CdSnI2Br2 (C2/m, No. 12) | rev-vdW-DF2 | mixing enthalpy with respect to C2/m CdSnBr4 and C2/m CdSnI4: 9.596 meV/atom | mh* (harmonic average over directions): 0.965 m₀